{"formula": "TiSi", "sg": "Cmmm", "case": "(010) slab, 12.3 Å slab", "xc": "PBEsol", "surface energy γ [J/m^2]": 1.40}
{"formula": "fluorite-type CuAl2", "case": "(111) slab, 16.5 Å slab", "xc": "MACE-MPA-0 (machine-learned potential)", "surface energy γ [J/m^2]": 1.14}
{"formula": "Cu5Ni2", "sg": "C2/m", "case": "(100) slab, 8.2 Å slab", "xc": "PBE", "remark": "doubtful: it includes the strain energy of another functional's geometry", "surface energy γ [J/m^2]": 2.13}
{"formula": "NiCoFe2", "sg": "Cmcm", "case": "(001) slab, 6.2 Å slab", "xc": "PBE", "surface energy γ [J/m^2]": 2.03}
{"formula": "VTa2C3", "sg": "P-3m1", "case": "(10-10) slab, 10.8 Å slab", "xc": "vdW-DF-C09", "remark": "doubtful: it includes the strain energy of another functional's geometry", "surface energy γ [J/m^2]": 3.92}
{"formula": "CuSe", "sg": "F-43m", "case": "(110) surface, 3.8 Å film", "xc": "PBE+D4", "surface energy γ [J/m^2]": 0.67}
{"formula": "ZnCdMg2S4", "sg": "P3m1", "case": "(11-20) slab, 4.0 Å slab", "xc": "PBE", "surface energy γ [J/m^2]": 0.36}
{"formula": "PdCoGe2", "sg": "Pmn2_1", "case": "(100) slab, 6.8 Å slab", "xc": "PET-OMat-S (machine-learned potential)", "surface energy γ [J/m^2]": 1.25}
{"formula": "antifluorite Li2Se", "sg": "Fm-3m", "case": "(111) slab, 6.9 Å slab", "xc": "LDA", "surface energy γ [J/m^2]": 0.40}
{"formula": "α-quartz GeO2", "sg": "P3221", "case": "(0001) surface, 5.7 Å film", "xc": "PBEsol", "surface energy γ [J/m^2]": 1.78}
{"formula": "Ni", "sg": "Fm-3m", "case": "(111) slab, 6.0 Å slab", "xc": "LDA", "remark": "doubtful: it includes the strain energy of another functional's geometry", "surface energy γ [J/m^2]": 2.60, "experimental value": "Ni (Fm-3m): mean surface energy 1.94 J/m² (at melting point, in vacuum, zero creep)"}
{"formula": "TaNb2N3", "sg": "P-62m", "case": "(10-10) surface, 8.9 Å film", "xc": "PBE", "surface energy γ [J/m^2]": 2.54}
{"formula": "Ni3Pt2", "sg": "C2/m", "case": "(001) slab, 8.4 Å slab", "xc": "PBE", "surface energy γ [J/m^2]": 2.09}
{"formula": "L11 CuNi", "case": "(11-20) slab, 6.2 Å slab", "xc": "PBE", "remark": "doubtful: it includes the strain energy of another functional's geometry", "surface energy γ [J/m^2]": 2.00}
{"formula": "half-Heusler ZnLiP", "case": "(110) slab, 6.1 Å slab", "xc": "PBE+D3(BJ)", "remark": "doubtful: it includes the strain energy of another functional's geometry", "surface energy γ [J/m^2]": 0.96}
{"formula": "Al3GaAs3Sb", "sg": "Cm", "case": "(010) slab, 6.1 Å slab", "xc": "LDA", "surface energy γ [J/m^2]": 0.85}
{"formula": "Pd4Co2Si3", "sg": "Amm2", "case": "(010) surface, 20.6 Å film", "xc": "r2SCAN", "remark": "doubtful: it includes the strain energy of another functional's geometry", "surface energy γ [J/m^2]": 1.95}
{"formula": "PtSrAs", "sg": "P6_3/mmc", "case": "(11-20) slab, 6.5 Å slab", "xc": "r2SCAN", "remark": "doubtful: it includes the strain energy of another functional's geometry", "surface energy γ [J/m^2]": 1.04}
{"formula": "TiSiO4", "sg": "Cmmm", "case": "(010) surface, 9.5 Å film", "xc": "rigid-ion Morse (force field)", "surface energy γ [J/m^2]": 1.78}
{"formula": "SnSi4C2Ge3", "sg": "Cm", "case": "(010) slab, 3.6 Å slab", "xc": "r2SCAN", "remark": "doubtful: it includes the strain energy of another functional's geometry", "surface energy γ [J/m^2]": 0.93}
{"formula": "TiCaO2Te", "sg": "P3m1", "case": "(11-20) slab, 3.7 Å slab", "xc": "MACE-MPA-0 (machine-learned potential)", "surface energy γ [J/m^2]": 0.24}
{"formula": "beta-Si3N4", "case": "(0001) slab, 5.9 Å slab", "xc": "LDA", "remark": "doubtful: it includes the strain energy of another functional's geometry", "surface energy γ [J/m^2]": 2.94, "experimental value": "Si3N4 (phase not stated): mean surface energy 1.8 J/m² (powder, clean, not oxidised)"}
{"formula": "AlFe2B2", "sg": "Cmmm", "case": "(100) slab, 7.2 Å slab", "xc": "PBEsol", "surface energy γ [J/m^2]": 3.29}
{"formula": "PdPtGe2", "sg": "P2_1/m", "case": "(010) slab, 5.5 Å slab", "xc": "PBEsol", "surface energy γ [J/m^2]": 1.38}
{"formula": "MnBaGe", "sg": "P4/nmm", "case": "(100) slab, 7.9 Å slab", "xc": "PBE", "remark": "doubtful: it includes the strain energy of another functional's geometry", "surface energy γ [J/m^2]": 0.75}
{"formula": "AgCoAl", "sg": "I4mm", "case": "(110) surface, 10.2 Å film", "xc": "PBEsol", "surface energy γ [J/m^2]": 1.76}
{"formula": "TiZrN2", "sg": "Pmmn", "case": "(100) slab, 7.7 Å slab", "xc": "revPBE", "remark": "doubtful: it includes the strain energy of another functional's geometry", "surface energy γ [J/m^2]": 2.38}
{"formula": "CoPtAgAl", "sg": "F-43m", "case": "(110) surface, 6.4 Å film", "xc": "MACE-MPA-0 (machine-learned potential)", "surface energy γ [J/m^2]": 1.20}
{"formula": "ZnHgCdTe3", "sg": "Cm", "case": "(010) slab, 6.9 Å slab", "xc": "PBE", "surface energy γ [J/m^2]": 0.19}
{"formula": "HfO2", "sg": "P42/nmc", "case": "(100) surface, 5.3 Å film", "xc": "revPBE", "remark": "doubtful: it includes the strain energy of another functional's geometry", "surface energy γ [J/m^2]": 1.47}
{"formula": "FeCoNi", "sg": "Imm2", "case": "(010) surface, 8.8 Å film", "xc": "MACE-MPA-0 (machine-learned potential)", "surface energy γ [J/m^2]": 2.48}
{"formula": "BaGeF6", "sg": "R-3m", "case": "(11-20) slab, 11.2 Å slab", "xc": "PBE+D3", "surface energy γ [J/m^2]": 0.36}